DFT results

crystal	case	method	remark	result
breakdown of Mo(CO)2 already adsorbed on molybdenum (321) into Mo(CO)* and CO*	-	optB88-vdW//rev-vdW-DF2	the same calculation in rev-vdW-DF2 missed its lab check; the saddle has no imaginary mode on a rigid slab	activation barrier from the adsorbed reactant 0.62 eV
Rh(C2H5)(CO)2* dissociation to Rh(C2H4)(CO)2* + H* at the (111) surface of rhodium	-	rev-vdW-DF2	this method missed its lab check; further bonds break past the saddle	activation barrier from the adsorbed reactant 0.40 eV
Ru(C2H5)Cl(CO)3* dissociation to Ru(C2H4)Cl(CO)3* + H* at the (0001) surface of ruthenium	-	rev-vdW-DF2	this method missed its lab check; a ligand is bound by another atom than usual; further bonds break past the saddle	activation barrier from the adsorbed reactant 1.03 eV
breakdown of CHCHCHCC already adsorbed on copper (111) into CHCHCC* and CH*	-	rev-vdW-DF2	this method missed its lab check	activation barrier from the adsorbed reactant 1.69 eV
reaction Mo(N(CH3)2)* → Mo* + N(CH3)2* on Mo/N-terminated β-Mo2N(001)	-	optB88-vdW//rev-vdW-DF2	the same calculation in rev-vdW-DF2 missed its lab check	activation barrier from the adsorbed reactant 0.84 eV
reaction SiH2SiH2* → 2 SiH2* on Si-terminated C54-TiSi2(111)	-	r2SCAN+rVV10//rev-vdW-DF2	the same calculation in rev-vdW-DF2 missed its lab check; the saddle has no imaginary mode on a rigid slab	activation barrier from the adsorbed reactant 0.31 eV
CH2OH* dissociation to CHOH* + H* at the (111) surface of iridium	-	RPBE//rev-vdW-DF2	-	activation barrier from the adsorbed reactant 0.51 eV
surface reaction Al(iPr-amd)(CH3)2(ads) → Al(CH3)2(ads) + iPr-amd(ads) on NiAl(110) (Al/Ni termination)	iPr-amd: N,N'-diisopropylacetamidinate	r2SCAN+rVV10//rev-vdW-DF2	the same calculation in rev-vdW-DF2 missed its lab check	activation barrier from the adsorbed reactant 0.04 eV; energy of the transition state relative to the gas-phase reactant -0.83 eV